Calculated properties

In2Sn2Bi3 in Cmmm | r2SCAN+rVV10 (remark: elastically unstable) | calculated density: 8.77 g/cm^3
Rb4K2Be2O5 in C2/m | DFT-r2SCAN | electron effective mass m_e* at 5° to [10−1]: 0.41 m0 | electron effective mass m_e* at 5° to [101]: 0.43 m0 | b-axis electron effective mass: 0.44 m0
Ba5InI4 in I4/m | r2SCAN+rVV10 | Ba 5d partial density of states at the Fermi level per eV per Ba atom: 0.50 | In 5s partial density of states at the Fermi level per eV per In atom: 0.002 | In 5p partial density of states at the Fermi level per eV per In atom: 0.38 | I 5p partial density of states at the Fermi level per eV per I atom: 0.028
K2LaAtO6 in Fm-3m | DFT-r2SCAN | formation enthalpy: -1.72 eV/atom
Sc3AsTe3 in P63/m | r2SCAN+rVV10 | density of electronic states at ε_F: 0.060 per eV per atom
Li2PtCl6 in Pnnm | DFT-r2SCAN | theoretical direct gap E_g^dir: 2.34 eV | theoretical E_g^SOC: 2.29 eV
BaFeNiAs2 in I-4m2 | DFT-r2SCAN | Ba 5p electron count per atom (filled states): 6.0 | centre of gravity of the occupied Ba 5p states with respect to the Fermi energy: -13.93 eV | Fe 3d electron count per atom (filled states): 6.7 | centre of gravity of the occupied Fe 3d states with respect to the Fermi energy: -2.87 eV | Ni 3d electron count per atom (filled states): 8.9 | centre of gravity of the occupied Ni 3d states with respect to the Fermi energy: -1.86 eV
C3H5N5 in P21/c | DFT-HSE06 | theoretical band gap E_g: 4.92 eV
elpasolite Cs2LiYBr6 | r2SCAN+rVV10 | minimum lithium–bromine bond distance d_min: 2.71 Å | minimum yttrium–bromine bond distance d_min: 2.77 Å | minimum cesium–bromine bond distance d_min: 3.88 Å
Zr2GaC in R3m | DFT-r2SCAN | average Bader volume of Zr: 14.4 Å^3 | average Bader volume of Ga: 25.1 Å^3 | average Bader volume of C: 14.4 Å^3
LaPtZn2 in Cmcm | DFT-r2SCAN | compression modulus: 76 GPa
CsNaSeO4 in P63 | DFT-r2SCAN | average Bader volume of Cs: 37.0 Å^3 | average Bader volume of Na: 9.2 Å^3 | average Bader volume of Se: 8.6 Å^3 | average Bader volume of O: 19.6 Å^3